{"formula": "InGaN2", "sg": "P3m1, No. 156", "xc": "PBEsol", "elastic constant C33 [GPa]": 308.0, "elastic constant C44 [GPa]": 58.24, "Poisson's ratio (Hill average)": 0.302, "Vickers hardness (empirical estimate) [GPa]": 10.64, "longitudinal speed of sound in a polycrystal [km/s]": 6.143, "transverse speed of sound in a polycrystal [km/s]": 3.270}
{"formula": "Ba3ZrTi2O9", "sg": "P-3m1, No. 164", "xc": "PBEsol", "elastic constant C33 [GPa]": 315.6, "elastic constant C44 [GPa]": 108.7}